* CaMg5Ge2O2 (space group Imm2): TPSS (remark: doubtful: it includes the strain energy of another functional's geometry) ΔE<sub>mix</sub> vs. Imma Ca<sub>3</sub>GeO and Imma Mg<sub>3</sub>GeO 24.18 meV/atom